DFT results

[r2SCAN+rVV10//rev-vdW-DF2] surface reaction cyclo[C(CH3)CH2CH2CH2CH2CH](ads) → cyclo[C(CH3)CH2CH2CH2CHCH](ads) + H(ads) on Mo(110) (remark: the same calculation in rev-vdW-DF2 missed its lab check): activation barrier from the adsorbed reactant = 0.17 eV, energy of the transition state relative to the gas-phase reactant = -1.61 eV